Within r2SCAN+U, Ca2Mn2O5 (Cm) is found to have a ΔH<sub>f</sub> of -2.58 eV per atom.
C12H12N2Te2 (P-1) was studied in r2SCAN+rVV10, where its ΔH<sub>f</sub> equals 0.04 eV per atom.